Calculated properties

| Compound | Space group | Theory | Remark | Net magnetic moment [μB per atom] |
|---|---|---|---|---|
| In2KSe2 | R-3m | r²SCAN+rVV10 | - | 0.00 |
| Hf6C5O | C2/m | r2SCAN | - | 0.00 |
| CuCo2P2O8 | P21/c | r²SCAN+U | - | 0.00 |
| SnClF | Pnma | rev-vdW-DF2 | - | 0.00 |
| GaInMgTe4 | I-4 | r2SCAN | - | 0.00 |
| NiSi | Pmmn | r2SCAN | - | 0.00 |
| InSiTe3 | P-31m | HSE06+D3 | - | 0.00 |
| CoGdCsO3 | Cmcm | r²SCAN+U | the magnetic order is undecided | 0.67 |